Within vdW-DF-C09, a nanosheet of ordered InSe₀.₂₅S₀.₇₅ (remark: doubtful) is found to have a CBM depth below vacuum of 4.46 eV. Within r2SCAN+SOC, the (101) surface of BaCa (space group P4/nmm) (8.3 Å film) is found to have a work function of 2.56 eV. The (010) surface of HfZrN2 (space group C2/m) (7.9 Å film) was studied in r2SCAN+rVV10, where its near-Fermi-level density of states (DOS, window half-width ≈ 0.2 eV) equals 0.525 states/eV per atom. A Hg-for-Zn substitution (12-fold site) in Zn₆BaSi₂ (space group P4/mmm, #123) (1 out of 24) was studied in MACE-MPA-0 (machine-learned potential) (remark: doubtful: it relaxed to a cell whose proportions differ from the given one's by over 8%), where its substitution energy equals 0.15 eV.